DFT results

When hexagonal ordered Hg₀.₅Mg₀.₅Se in P6₃mc is calculated with HSE06 hybrid DFT, the calculated band gap is 1.1 eV.